DFT results

Formula; Space group; Method; Remark; Excess enthalpy over a mechanical mixture of Pm Pb3ZrTi2O9 and Pm Pb3ZrHf2O9 [meV atom⁻¹]
Pb3ZrHfTiO9; No. 6; PBEsol; doubtful: the cell and its end members may not have kept one structure; 1.456